Simulation summary

compound	symmetry	lab value	theory	result
CrCs2O12Pu3	R-3m	-	DFT-r2SCAN	hole mass (in the ab plane) 6.2 m_e; hole mass (along c) 2.0 m_e
C13H6S12	P-1	-	r2SCAN+rVV10	hole mass (at 3° from the normal to the ac plane) 0.80 m_e; hole mass (along a) 1.9 m_e; hole mass (normal to the ab plane) 11 m_e
Y3Si5ON9	Pbcm	-	DFT-r2SCAN	hole mass (along b) 0.94 m_e; hole mass (along a) 1.1 m_e; hole mass (along c) 1.2 m_e
GaSeSi	R-3m	-	r2SCAN+rVV10	hole mass (in the ab plane) 1.2 m_e; hole mass (along c) 0.12 m_e
C7H10CuN2O6	P-1	-	r2SCAN+rVV10	hole mass (at 14° from [110]) 5.2 m_e; hole mass (at 22° from [011]) 8.0 m_e; hole mass (at 23° from [1−11]) 38 m_e
CGd2GeO7	P-1	-	DFT-r2SCAN	hole mass (at 19° from [111]) 3.2 m_e; hole mass (at 16° from [1−10]) 9.1 m_e; hole mass (at 10° from c) 32 m_e
B2Na2S7	C2/c	-	DFT-r2SCAN	hole mass (at 11° from c) 1.5 m_e; hole mass (along b) 2.1 m_e; hole mass (at 11° from the normal to the bc plane) 4.2 m_e
LiO4PbSc	Imma	-	DFT-r2SCAN	hole mass (along c) 2.0 m_e; hole mass (along a) 4.1 m_e; hole mass (along b) 4.6 m_e
Cl6Li2Pu	P4_2/mnm	-	DFT-r2SCAN	hole mass (in the ab plane) 1.8 m_e
KLiIn2O4	Cmcm	-	DFT-r2SCAN	hole mass (along a) 3.6 m_e; hole mass (along c) 7.2 m_e; hole mass (along b) 15 m_e
IrK4Rh3S8	R-3m	-	DFT-r2SCAN	hole mass (in the ab plane) 1.2 m_e; hole mass (along c) 2.0 m_e
T′-Pr2CuO4	I4/mmm	-	DFT-r2SCAN	hole mass (in the ab plane) 0.35 m_e
Se	C2/m	Se (trigonal, P3121): hole mass = 1.4 m_e (density-of-states)	r2SCAN+rVV10	hole mass (at 15° from c) 0.091 m_e; hole mass (along b) 0.099 m_e; hole mass (at 15° from the normal to the bc plane) 1.4 m_e
GePb2SrTe4	P2/m	-	r2SCAN+rVV10	hole mass (along [10−1]) 0.35 m_e; hole mass (along b) 0.40 m_e; hole mass (along [101]) 0.46 m_e
Ce2S6U	Immm	-	DFT-r2SCAN	hole mass (along b) 12 m_e; hole mass (along c) 17 m_e; hole mass (along a) 17 m_e
MoO4Sr	C2/m	-	DFT-r2SCAN	hole mass (along b) 9.2 m_e; hole mass (along a) 26 m_e
CuC12N4H8Br2	P-1	-	r2SCAN+rVV10	hole mass (at 3° from a) 8.2 m_e; hole mass (at 8° from the normal to the ac plane) 24 m_e
Br4LiMn	P-1	-	r2SCAN+U+rVV10	hole mass (at 15° from [11−1]) 1.3 m_e; hole mass (at 12° from [011]) 1.5 m_e; hole mass (at 31° from [1−10]) 4.2 m_e
Ti2Pd2GaBi	I-42d	-	DFT-r2SCAN	hole mass (in the ab plane) 1.4 m_e; hole mass (along c) 1.4 m_e
KSnAsS5	Pbam	-	r2SCAN+rVV10	hole mass (along c) 1.1 m_e; hole mass (along a) 8.6 m_e; hole mass (along b) 9.1 m_e
AlF4K	P2_1/m	-	DFT-r2SCAN	hole mass (along c) 3.0 m_e; hole mass (normal to the bc plane) 37 m_e
Ag2CaGeSe4	Pmn2_1	-	r2SCAN+rVV10	hole mass (along c) 1.0 m_e; hole mass (along a) 1.6 m_e; hole mass (along b) 2.5 m_e
BaMg2BiSb	P3m1	-	r2SCAN+rVV10	hole mass (in the ab plane) 0.37 m_e; hole mass (along c) 0.70 m_e
B2EuH6	C2/m	-	DFT-r2SCAN	hole mass (along b) 8.8 m_e; hole mass (at 8° from a) 17 m_e; hole mass (at 8° from the normal to the ab plane) 40 m_e